Computed values

Formula	Symmetry	expt.	Theory	Remark	Formation energy per atom [eV atom⁻¹]
bismuth monoiodide	F-43m, No. 216	BiI (C2/m): formation enthalpy -0.289 eV/atom (298 K)	PBE+D3(BJ)	-	0.43
NiCuIn	P3m1, No. 156	-	PBE	-	-0.01
Ga8Te3Se2S3	P4mm, No. 99	-	LDA	doubtful: it includes the strain energy of another functional's geometry	-0.13
CsInSe	Cmcm, No. 63	-	MACE-MPA-0 (machine-learned potential)	-	-0.45
Ga2NP	P-3m1, No. 164	-	r²SCAN	-	0.31
PbRuO3	Pm-3m, No. 221	-	MACE-MPA-0 (machine-learned potential)	-	-1.04
Na3CuVO4	Cmcm, No. 63	-	PBE+U	-	-1.65
aluminum antimonide	Immm, No. 71	AlSb (cubic, F-43m): formation enthalpy -50.2 kJ/mol (298 K)	WC	-	0.02
Sn4SSeTe2	Pm, No. 6	-	rev-vdW-DF2	-	-0.38
ScPb2BiO6	Amm2	-	r²SCAN	-	-1.75
TiPdSi	F222	-	SevenNet-l3i5 (machine-learned potential)	-	-0.56
WMoO6	Pmm2, No. 25	-	PBEsol	-	-2.08